Calculated properties

Compound, Case, Functional, Remark, Effective correlation energy U (charge +1) [eV]
Si vacancy near the interface of a SiO2 layer on 4H-SiC(11-20), "0.7 Å deep in the 4H-SiC at interface 2, bonded to 3 C atoms and 1 O atoms", r2SCAN, one site in one model; the defect moves or rebonds away from this site; includes a wider rearrangement of the stack; its rebonding leaves an atom further out short of a bond; not converged with the cell's size; a broken-symmetry spin state; the same calculation in HSE06 missed its lab check, 1.40